Simulation summary

HSE06 predicts that F on O's site next to Hf on Si's site in alpha-quartz SiO2 (P3221) (net spin 0 μB at charge +1 and 1 μB at charge 0, in a metastable form at charge 0) (remark: it has rearranged away from the named sites; one charge is never the lowest (negative U); one vibration describes it poorly; such values missed their lab check) has a Huang–Rhys factor in charge state +1, starting from the geometry of charge state 0 of 81, an effective phonon energy ħΩ in charge state +1, along the +1/0 configuration coordinate of 21 meV, an effective phonon energy ħΩ in charge state 0, along the +1/0 configuration coordinate of 14 meV and a FWHM at 0 K of the luminescence from hole capture by a centre of charge 0 of 0.50 eV.